Simulation summary

| Formula | Case | Method | Result |
|---|---|---|---|
| hydrogen adatom on the Mo(321) surface precovered with 1.2 ethylbenzene per nm² | 1.67 nm² cell, PhEt: ethylbenzene | rev-vdW-DF2 | shortest H-Mo distance (adsorbate H, surface Mo) 1.91 Å |
| SiHBr₃ adsorbate on Mo₅Si₃(110), Si-terminated | - | rev-vdW-DF2 | shortest H-Mo distance (adsorbate H, surface Mo) 2.13 Å; Br–Si bond distance in the adsorbate 2.21 Å; Si–H bond distance in the adsorbate 1.52 Å |